DFT-PBEsol predicts that a (100) film of NbAsP (about 8 Å thick (on the ordered crystal's own axes), with Sb for the outermost As) has a work function Φ of 3.93 eV.
DFT-PBEsol gives a sheet of Nb3S3TeSe2 (remark: doubtful) a work function Φ of 5.35 eV.
DFT-PBEsol gives the (0001) surface of Ce2O3 (P-3m1) (5.9 Å film) a work function Φ of 2.63 eV. Experiment gives Ce2O3 (phase not stated) a work function of 3.21 eV (1700 K, effective work function, thermionic emission).
DFT-r2SCAN predicts that the (111) surface plane of fcc cobalt (10.0 Å thick layer) (remark: doubtful) has a work function Φ of 5.22 eV. Experimentally, Co (fcc, Fm-3m) has a work function of 5 eV.
DFT-r2SCAN predicts that the (111) surface plane of gamma′-Co3Ta (10.4 Å thick layer) has a work function Φ of 5.01 eV.
DFT-PBE predicts that the (001) surface of CoNiAl2 (P21) (4.6 Å film) has a work function Φ of 4.61 eV.
DFT-PBEsol predicts that the (010) surface of Ta2WCN2 (Amm2) (4.4 Å film) has a work function Φ of 4.31 eV.
DFT-PBE predicts that the (10-10) surface plane of zirconium nitride (ZrN) (P63/mmc) (8.3 Å thick layer) has a work function Φ of 3.42 eV. Experiment gives ZrN (Fm-3m) a work function of 3.9 eV.
DFT (LDA) gives the (311) surface of Sn (Fm-3m) (8.6 Å film) (remark: doubtful: the cells may differ in a second way, such as a distortion that only some of them made, so their differences needn't come from the stated change) a work function Φ of 4.14 eV. As measured, Sn (hexagonal) has a work function of 4.38 eV (photoelectric effect).
DFT-PBEsol gives the (11-20) surface of RhCo (P-6m2) (6.5 Å film) a work function Φ of 4.55 eV.
DFT (LDA) gives a sheet of SnGeBi4Se8 (Cm) (2 layers) (remark: doubtful) a work function Φ of 5.78 eV.
DFT-PBE gives the (10-10) surface plane of intermetallic Ti2NbAl3 (P-3m1) (15.6 Å thick layer) a work function Φ of 4.04 eV.